DFT results

TiNbSi4 in P-1 by AM05 (remark: doubtful: it includes the strain energy of another functional's geometry) → ΔE_mix vs. Cmcm NbSi2 and Cmcm TiSi2 3.636 meV per atom
monoclinic TiNb3Si8 in Cm by r²SCAN-L (remark: doubtful: it includes the strain energy of another functional's geometry) → ΔE_mix vs. Cmcm NbSi2 and Cmcm TiSi2 3.685 meV per atom